Calculated properties

OFR2 run on AgCu3Pt6W2 (space group I4mm, tetragonal) finished: density of states within about 0.4 eV of the Fermi energy = 0.634 states/eV per atom